{"compound": "Si", "space_group": "Ia-3", "system": "(001) surface plane, 10.0 Å film, hydrogen-capped", "method": "DFT-PBE", "slab thickness between the outermost non-H nuclei [angstrom]": 7.817, "smallest separation between two non-hydrogen atoms [angstrom]": 2.321}
{"compound": "wurtzite SiGe", "system": "(10-10) surface plane, 16.9 Å film, hydrogen-capped", "method": "DFT-PBEsol", "slab thickness between the outermost non-H nuclei [angstrom]": 14.60, "smallest separation between two non-hydrogen atoms [angstrom]": 2.390}
{"compound": "4H-SiC", "space_group": "P63mc", "system": "(10-10) surface, 10.7 Å film, hydrogen-capped", "method": "DFT-PBEsol", "slab thickness between the outermost non-H nuclei [angstrom]": 9.747, "smallest separation between two non-hydrogen atoms [angstrom]": 1.875}
{"compound": "SiSn", "space_group": "Pmma", "system": "(001) surface plane, 6.0 Å film, hydrogen-capped", "method": "DFT-PBEsol", "slab thickness between the outermost non-H nuclei [angstrom]": 4.208, "smallest separation between two non-hydrogen atoms [angstrom]": 2.435}
{"compound": "SnSi5", "space_group": "P3m1", "system": "(11-20) surface plane, 8.0 Å film, hydrogen-capped", "method": "DFT (r2SCAN)", "slab thickness between the outermost non-H nuclei [angstrom]": 6.366, "smallest separation between two non-hydrogen atoms [angstrom]": 2.343}
{"compound": "zinc blende SnGe", "system": "(110) surface plane, 10.8 Å film, hydrogen-capped", "method": "DFT-PBEsol", "slab thickness between the outermost non-H nuclei [angstrom]": 8.557, "smallest separation between two non-hydrogen atoms [angstrom]": 2.621}
{"compound": "Sn2GeSi", "space_group": "P3m1", "system": "(11-20) surface plane, 4.3 Å film, hydrogen-capped", "method": "DFT-PBE", "slab thickness between the outermost non-H nuclei [angstrom]": 2.303, "smallest separation between two non-hydrogen atoms [angstrom]": 2.415}
{"compound": "lonsdaleite Ge", "system": "(0001) surface plane, 6.7 Å film, hydrogen-capped", "method": "DFT-PBE", "slab thickness between the outermost non-H nuclei [angstrom]": 4.079, "smallest separation between two non-hydrogen atoms [angstrom]": 2.477}